| crystal | symmetry | theory | result |
|---|---|---|---|
| monoclinic Ag2Sb3S6 | No. 12 | r2SCAN | nearest neighbours (Ag–S) 2.66 Å; nearest neighbours (Sb–S) 2.66 Å |
| CsTl2Pb | P21/m | r2SCAN | nearest neighbours (Tl–Pb) 3.25 Å; nearest neighbours (Cs–Tl) 3.89 Å |
| orthorhombic FeRuIr4 | No. 36 | r2SCAN | nearest neighbours (Fe–Ir) 2.64 Å; nearest neighbours (Ir–Ir) 2.66 Å; nearest neighbours (Ru–Ir) 2.66 Å |
| orthorhombic Ca3Rh2Ga9 | No. 71 | r2SCAN | nearest neighbours (Ga–Ga) 2.55 Å; nearest neighbours (Rh–Ga) 2.59 Å; nearest neighbours (Ca–Ga) 3.07 Å |
| tetragonal Y5Mg4Ag | No. 123 | r2SCAN | nearest neighbours (Y–Ag) 3.17 Å; nearest neighbours (Y–Mg) 3.27 Å |
| tetragonal NaAgC2 | No. 123 | r2SCAN | nearest neighbours (C–C) 1.24 Å; nearest neighbours (Ag–C) 2.04 Å; nearest neighbours (Na–C) 2.70 Å |
| monoclinic CoP4 | No. 14 | r2SCAN | nearest neighbours (P–P) 2.20 Å; nearest neighbours (Co–P) 2.27 Å |
| tetragonal V5Cr4 | No. 139 | r2SCAN | nearest neighbours (V–Cr) 2.50 Å |
| Ba5Ga6O14 | Cmc21 | r2SCAN | nearest neighbours (Ga–O) 1.79 Å; nearest neighbours (Ba–O) 2.53 Å |
| rhombohedral Ba7Ge(BO3)6 | No. 148 | r2SCAN | nearest neighbours (B–O) 1.37 Å; nearest neighbours (Ge–O) 1.92 Å; nearest neighbours (Ba–O) 2.63 Å |
| triclinic KAg2SbBr8 | No. 2 | r²SCAN+rVV10 | nearest neighbours (Ag–Br) 2.55 Å; nearest neighbours (Sb–Br) 2.67 Å; nearest neighbours (K–Br) 3.29 Å |
| rhombohedral TiRhIr2Al4 | No. 166 | r2SCAN | nearest neighbours (Rh–Al) 2.54 Å; nearest neighbours (Ir–Al) 2.57 Å; nearest neighbours (Ti–Al) 2.65 Å |
| Y8As4P3S | R-3m | r2SCAN | nearest neighbours (Y–P) 2.84 Å; nearest neighbours (Y–As) 2.86 Å; nearest neighbours (Y–S) 2.87 Å |
| tetragonal TaRuPd2 | No. 123 | r2SCAN | nearest neighbours (Pd–Pd) 2.71 Å; nearest neighbours (Ta–Ru) 2.71 Å |
| C2H5Cd2N5O8S2 | P-1 | r²SCAN+rVV10 | nearest neighbours (N–H) 1.01 Å; nearest neighbours (C–N) 1.32 Å; nearest neighbours (O–S) 1.45 Å; nearest neighbours (Cd–N) 2.19 Å |
| rhombohedral Nb4VSn2 | No. 166 | r2SCAN | nearest neighbours (Nb–V) 2.69 Å; nearest neighbours (Nb–Nb) 2.76 Å; nearest neighbours (Nb–Sn) 2.87 Å |